## amorphous SiO2 with 4.1 OH per nm², bis(ethylbenzene)molybdenum adsorbed on a full inhibitor layer of butylphosphonic acid (bound by BuPO3H2 + OH* → PC4H10O3* + H2O; 3.4 per nm²), less one molecule per cell,, 1.45 nm² cell
rev-vdW-DF2//r²SCAN+rVV10 results
remark: not checked against measurements; a better pose may have been missed; one patch of a glass that a learned potential made; the slab has a lower form
adsorption energy for molecular (undissociated) adsorption, negative if favourable: -0.72 eV